Simulation summary

r2SCAN+rVV10 predicts that rhombohedral HgGaSbTe (space group #160) has a shear modulus of 22 GPa and a Young's modulus of 58 GPa.
DFT (r2SCAN) predicts that NaSr4O4F (space group I4/m) has a shear modulus of 47 GPa and a Young's modulus of 118 GPa.
DFT (r2SCAN) gives orthorhombic MnCo2Si3 (space group #65) a shear modulus of 96 GPa and a Young's modulus of 254 GPa.
DFT (r2SCAN) gives trigonal MgHfAs2 (space group #164) a shear modulus of 56 GPa and a Young's modulus of 137 GPa.
r2SCAN+U predicts that sarcopside iron(II) orthophosphate has a shear modulus of 43 GPa and a Young's modulus of 113 GPa.
DFT (r2SCAN) gives orthorhombic Ta11CrGe24 (space group #21) a shear modulus of 111 GPa and a Young's modulus of 270 GPa.
r2SCAN+rVV10 gives monoclinic Ni7PtGa16S32 (space group #12) a shear modulus of 26 GPa and a Young's modulus of 66 GPa.
DFT (r2SCAN) predicts that rhombohedral Na3TlLa4Se8 (space group #166) has a shear modulus of 21 GPa and a Young's modulus of 52 GPa.
r2SCAN+U gives monoclinic ZnNi12O6(OH)10F4 (space group #12) a shear modulus of 47 GPa and a Young's modulus of 122 GPa.
DFT (r2SCAN) predicts that triclinic InAs3O9 (space group #2) has a shear modulus of 19 GPa and a Young's modulus of 42 GPa.
DFT (r2SCAN) gives cubic MgCr2O4 (magnesium chromite) (space group #227) a shear modulus of 75 GPa and a Young's modulus of 198 GPa.
DFT (r2SCAN) predicts that trigonal Cd2Al2S5 (space group #164) has a shear modulus of 20 GPa and a Young's modulus of 49 GPa.
DFT (r2SCAN) gives cubic Zr5Cu16Zn3 (space group #215) a shear modulus of 52 GPa and a Young's modulus of 139 GPa.
DFT (r2SCAN) predicts that orthorhombic Zr4SiN2 (space group #63) has a shear modulus of 102 GPa and a Young's modulus of 258 GPa.
DFT (r2SCAN) gives tetragonal Ta3Nb3Sb2 (space group #99) a shear modulus of 37 GPa and a Young's modulus of 93 GPa.
r2SCAN+U gives orthorhombic KNaBaCu4O8 (space group #42) a shear modulus of 19 GPa and a Young's modulus of 53 GPa.
DFT (r2SCAN) predicts that tetragonal CaInGaO4 (space group #91) has a shear modulus of 72 GPa and a Young's modulus of 187 GPa.
DFT (r2SCAN) gives CaNiSi (space group Pnma) a shear modulus of 39 GPa and a Young's modulus of 102 GPa.
DFT (r2SCAN) gives hexagonal Th3ScAl8 (space group #191) a shear modulus of 50 GPa and a Young's modulus of 125 GPa.
r2SCAN+rVV10 predicts that Cd31CmPTe23S8 (space group Cm) has a shear modulus of 14 GPa and a Young's modulus of 37 GPa.
DFT (r2SCAN) predicts that orthorhombic KPd5Ge3 (space group #63) has a shear modulus of 34 GPa and a Young's modulus of 92 GPa.
r2SCAN+rVV10 gives monoclinic Ge3Mo2O12 (space group #10) a shear modulus of 45 GPa and a Young's modulus of 117 GPa.
DFT (r2SCAN) predicts that orthorhombic Pr2HfS5 (space group #62) has a shear modulus of 43 GPa and a Young's modulus of 110 GPa.
DFT (r2SCAN) gives triclinic Li2SrBr4 (space group #2) a shear modulus of 7 GPa and a Young's modulus of 19 GPa.